Calculated properties

formula; system; method; remark; formation energy from the neutral site as built, charge +2 [eV]; formation energy from the neutral site as built, charge +1 [eV]; formation energy from the neutral site as built, charge 0 [eV]
a regular Si-Si bond near the interface of SiO2 on Si(001) (model 2); 1.9 Å into the Si from interface 1, at a site bonded to 2 O + 2 Si, Fermi level at the VBM of Si; HSE06 hybrid DFT; "one site in one model; not checked against measurements"; 1.50; 1.34; 0.00